First-principles data

At the rVV10 level, In4Se3S [P3m1] (remark: doubtful: it includes the strain energy of another functional's geometry) shows an energy of formation of -0.50 eV/atom.
According to r2SCAN meta-GGA, CuThAgS$_{3}$ [Cmcm] has an energy of formation of -1.19 eV/atom.
At the DFT (PBEsol) level, CaGe$_{2}$ [P$\bar{3}$m1] shows an energy of formation of -0.51 eV/atom.
At the DFT (PBE) level, Ni$_{5}$CoFeMn [Pmm2] (remark: doubtful: it includes the strain energy of another functional's geometry) shows an energy of formation of -0.08 eV/atom.
According to PW91, CdK$_{2}$Se$_{2}$O$_{6}$ [R$\bar{3}$m] (remark: doubtful: it includes the strain energy of another functional's geometry) has an energy of formation of -1.26 eV/atom.
According to optB88-vdW, TaNbIr2 [P4/mmm] has an energy of formation of -0.59 eV/atom.
At the r2SCAN+rVV10 level, MoSnTe4 [P3m1] shows an energy of formation of -0.02 eV/atom.
According to PBE+D3(BJ), KZn2Al2 [I4/mmm] has an energy of formation of 0.15 eV/atom.
At the DFT (PBEsol) level, PdCo$_{5}$ [R32] shows an energy of formation of 0.06 eV/atom.
At the DFT (PBEsol) level, TaBiPb$_{2}$O$_{6}$ [P4/mmm] (remark: doubtful: it includes the strain energy of another functional's geometry) shows an energy of formation of -1.56 eV/atom.
According to DFT (PBE), La2SSe2 [P-6m2] has an energy of formation of -1.81 eV/atom.
According to DFT (PBE), VTaCN [R3m] (remark: doubtful: it includes the strain energy of another functional's geometry) has an energy of formation of -0.89 eV/atom.
At the DFT (PBEsol) level, Hf2Zr3O10 [R-3m] shows an energy of formation of -3.56 eV/atom.
According to PBE+D3(BJ), MoWNb$_{2}$S$_{8}$ [Cm] has an energy of formation of -1.06 eV/atom.
According to MACE-MPA-0 (machine-learned potential), Zn$_{4}$CdAu$_{2}$Pt [R$\bar{3}$m] has an energy of formation of -0.23 eV/atom.
According to DFT (PBE), InY$_{4}$N$_{5}$ [R$\bar{3}$m] (remark: doubtful: it includes the strain energy of another functional's geometry) has an energy of formation of -1.55 eV/atom.
According to DFT (PBEsol), BaLi2Se2 [I4/mmm] (remark: doubtful: it includes the strain energy of another functional's geometry) has an energy of formation of -1.54 eV/atom.
At the r2SCAN meta-GGA level, PtSnS$_{4}$ [P3m1] (remark: doubtful: it includes the strain energy of another functional's geometry) shows an energy of formation of -0.47 eV/atom.
At the DFT-LDA level, GaB3N2As2 [Pmm2] (remark: doubtful: it includes the strain energy of another functional's geometry) shows an energy of formation of -0.02 eV/atom.
According to DFT (PBE), KSbS$_{2}$ [R$\bar{3}$m] has an energy of formation of -0.69 eV/atom.
At the vdW-DF-cx level, In$_{2}$Cu$_{3}$ScO$_{6}$ [C2/m] (remark: doubtful: it includes the strain energy of another functional's geometry) shows an energy of formation of -1.63 eV/atom.
At the r2SCAN+D4 level, LiRbIBr [R3m] shows an energy of formation of -1.79 eV/atom.
According to DFT-LDA, YScGa4N6 [Cm] (remark: doubtful: it includes the strain energy of another functional's geometry) has an energy of formation of -1.06 eV/atom.
According to DFT (PBE), NbTaLiRbO$_{6}$ [R3m] (remark: doubtful: it includes the strain energy of another functional's geometry) has an energy of formation of -2.57 eV/atom.
At the SevenNet-0+D3(BJ) (machine-learned potential) level, AlScLa$_{2}$O$_{6}$ [R$\bar{3}$] shows an energy of formation of -3.55 eV/atom.
At the r2SCAN meta-GGA level, Pd$_{3}$Na$_{2}$Se$_{4}$ [Fddd] (remark: doubtful: it includes the strain energy of another functional's geometry) shows an energy of formation of -0.67 eV/atom.
According to MACE-MPA-0 (machine-learned potential), CuInO [P$\bar{4}$2m] has an energy of formation of -0.53 eV/atom.
At the r2SCAN meta-GGA level, anti-NiAs-type NbN shows an energy of formation of -1.14 eV/atom. Experimentally, NbN (phase not stated) has a formation enthalpy of -56.2 kcal/mol, or -1.22 eV/atom (298 K).
According to PBE+U, MgCoVO4 [Pnma] has an energy of formation of -2.22 eV/atom.
According to PET-OMAD-S (machine-learned potential), TiSiC$_{2}$ [P3m1] has an energy of formation of -0.13 eV/atom.
At the PET-OMAD-S (machine-learned potential) level, Pt$_{3}$WSi$_{4}$ [Pm] shows an energy of formation of -0.56 eV/atom.
According to revPBE, HfZrPb$_{2}$O$_{6}$ [Fm$\bar{3}$m] (remark: doubtful: it includes the strain energy of another functional's geometry) has an energy of formation of -2.29 eV/atom.